Calculated properties

crystal	system	functional	remark	electric quadrupole coupling constant C_Q of the O-17 nucleus [MHz]
amorphous InGaZnO4	O atom (bonded to 2 In and 1 Ga; 3.39 Å from the defect) at interstitial H (charge -1; as H on metal; nearest metals In at 2.1 Å, In at 2.1 Å, Zn at 2.7 Å, Ga at 2.7 Å and In at 2.7 Å)	LAK on r²SCAN geometries	such values missed their lab check; a learned potential made the glass; usually not the lowest form at this charge	-3.84